Calculated properties

- trigonal Mg$_3$Cd$_3$S$_4$Se$_2$ (space group No. 156): PET-OMat-S (machine-learned potential) atomic volume 25.8 Å³/atom
- monoclinic Ag$_5$Se$_2$Cl (space group No. 12): GW (G0W0 from HSE06) calculated direct band gap 2.646 eV
- rhombohedral Y$_6$FeO$_{12}$ (space group No. 148): PBEsol formation enthalpy -3.10 eV atom⁻¹
- orthorhombic barium orthostannate (space group No. 70): HSE06 calculated direct band gap 4.244 eV, hole effective mass (harmonic mean over directions) 1.582 m0, 50th-percentile optical transition energy 10.28 eV
- tetragonal Hf$_4$O$_4$TeS$_3$ (space group No. 107): LDA hole effective mass (harmonic mean over directions) 0.462 m0
- orthorhombic perovskite SZO (space group No. 62), +2.4% uniaxial strain along [100], other dimensions held: CAM-B3LYP calculated direct band gap 8.504 eV, strain energy per atom 6.815 meV atom⁻¹, uniaxial normal stress (compression negative) 6.449 GPa
- hexagonal BiCl$_5$ (space group No. 194): r²SCAN average electron effective mass 0.41 m0
- monoclinic ordered Ru$_3$Al$_{2.5}$Ga$_{1.5}$ (space group No. 6): PBEsol atomic volume 14.6 Å³/atom
- trigonal TiCo$_2$As$_2$ (space group No. 164), +1.5% uniaxial strain along [1-100], other dimensions held: MACE-MPA-0 (machine-learned potential) strain energy per atom 2.208 meV atom⁻¹, uniaxial normal stress (compression negative) 3.089 GPa
- MoO3 (space group Cmcm), +1.6% biaxial strain in the (100) plane, other dimensions held: r2SCAN+rVV10 strain energy per atom 3.502 meV atom⁻¹, mean in-plane stress σ$_∥$ (positive = tensile) 3.266 GPa
- trigonal Hf$_2$TaZrS$_8$ (space group No. 156): rVV10 single-crystal elastic constant C33 46.01 GPa, single-crystal elastic constant C44 11.17 GPa, polycrystalline Poisson's ratio ν (Hill average) 0.238
- orthorhombic ordered Ga$_{0.2}$Al$_{0.8}$N (space group No. 44): PBEsol Hill shear modulus 116.5 GPa, Hill Young's modulus E$_H$ 292.5 GPa, polycrystalline Poisson's ratio ν (Hill average) 0.255, empirical Vickers hardness estimate 17.59 GPa, polycrystalline longitudinal sound velocity 9.584 km s⁻¹
- trigonal Fe$_9$Al$_2$Si (space group No. 164): r²SCAN incompressibility 168 GPa
- tetragonal Ca$_2$PH (space group No. 129): HSE06 calculated direct band gap 2.319 eV, Hill shear modulus 38.20 GPa, Hill Young's modulus E$_H$ 92.84 GPa, single-crystal elastic constant C11 91.33 GPa, single-crystal elastic constant C12 39.12 GPa, single-crystal elastic constant C13 19.28 GPa
- tetragonal RbCuWO$_4$ (space group No. 82), -1.5% biaxial strain in the (001) plane: HSE06 strain component in the direction normal to (001) 1.755 %
- SrPdSn2 (space group Pnma): PET-OMAD-S (machine-learned potential) Hill shear modulus 19.21 GPa, Hill Young's modulus E$_H$ 52.11 GPa, polycrystalline Poisson's ratio ν (Hill average) 0.356, polycrystalline longitudinal sound velocity 3.409 km s⁻¹, shear sound speed (polycrystalline) 1.612 km s⁻¹, Debye temperature from elastic constants 186.6 K